MnP-type RhSi | r2SCAN | ΔE<sub>f</sub> -0.84 eV/atom [observed: RhSi (P213): formation enthalpy -122.17 kJ/mol]
Co<sub>7</sub>Zn (P-6m2, no. 187) | r2SCAN | ΔE<sub>f</sub> 0.05 eV/atom
KNa<sub>3</sub>Al<sub>4</sub>Si<sub>4</sub>O<sub>16</sub> (P2<sub>1</sub>, no. 4) | r2SCAN+rVV10 | ΔE<sub>f</sub> -3.03 eV/atom
K2Mg2Si2O7 (P-31m) | r2SCAN | ΔE<sub>f</sub> -2.83 eV/atom
In<sub>2</sub>Te (Pnma, no. 62) | r2SCAN+rVV10 | ΔE<sub>f</sub> -0.18 eV/atom [observed: In2Te (orthorhombic, Pnnm): formation enthalpy -79.9 kJ/mol, or -0.276 eV/atom (298 K)]
ordered MgSe<sub>0.5</sub>S<sub>0.5</sub> (R3m, no. 160) | r2SCAN | ΔE<sub>f</sub> -1.55 eV/atom
Heusler Au<sub>2</sub>ZrIn, no spin | r2SCAN | ΔE<sub>f</sub> -0.52 eV/atom
NdZnAsO (P4/nmm) | r2SCAN | ΔE<sub>f</sub> -2.00 eV/atom
Zr<sub>2</sub>NiP (P2<sub>1</sub>/m, no. 11) | r2SCAN | ΔE<sub>f</sub> -1.08 eV/atom
GdFeB<sub>4</sub> (Pbam, no. 55) | r2SCAN | ΔE<sub>f</sub> -0.54 eV/atom
Y<sub>5</sub>Co<sub>5</sub>Ga (Cmcm, no. 63) | r2SCAN | ΔE<sub>f</sub> -0.20 eV/atom
Bi<sub>2</sub>NiO<sub>6</sub> (P4<sub>2</sub>/mnm, no. 136) | HSE06 | ΔE<sub>f</sub> -0.88 eV/atom
ZrOS (P213) | r2SCAN | ΔE<sub>f</sub> -2.80 eV/atom
Mg<sub>2</sub>Pt<sub>3</sub>O<sub>8</sub> (P6<sub>3</sub>mc, no. 186) | r2SCAN | ΔE<sub>f</sub> -1.34 eV/atom
cryolite-type Na<sub>3</sub>CuF<sub>6</sub> | r2SCAN+U | ΔE<sub>f</sub> -2.51 eV/atom
CsCl-type CaPd (Pm-3m, no. 221) | r2SCAN | ΔE<sub>f</sub> -0.66 eV/atom